M06-SX gives MnScLiNaSe$_{4}$ [P2/m, monoclinic] a net magnetic moment of 0.5 μB per atom.

PBEsol gives FeCoNi2 [P4/mmm] (-2% biaxial strain in the (001) plane) a net magnetic moment of 1.3 μB per atom.

PBEsol predicts that Al$_{2}$MnTe$_{4}$ [I-42m, tetragonal] has a net magnetic moment of 0.0 μB per atom.

rev-vdW-DF2+SOC predicts that TaCo [Pm-3m] (remark: not the ground state) has a net magnetic moment of 0.8 μB per atom.